When the H_i defect in zinc-blende Ge0.5Si0.5 is calculated with HSE06, the distance from the H atom to its nearest neighbour, Si (charge +1) is 1.56 Å and the distance from the H atom to its nearest neighbour, Si (charge -1) is 1.62 Å. We ran r2SCAN on the H_N defect in beta-trisilicon tetranitride (P63/m) (at the 2c position, 3 × Si at ⟨d⟩ = 1.73 Å) and found that its distance from the H atom to its nearest neighbour, Si (charge +2) is 1.75 Å, its displacement of the H atom from the lattice site (charge +2) is 0.31 Å, its distance from the H atom to its nearest neighbour, Si (charge 0) is 1.42 Å, its displacement of the H atom from the lattice site (charge 0) is 0.71 Å, its distance from the H atom to its nearest neighbour, Si (charge -2) is 1.58 Å and its displacement of the H atom from the lattice site (charge -2) is 1.26 Å.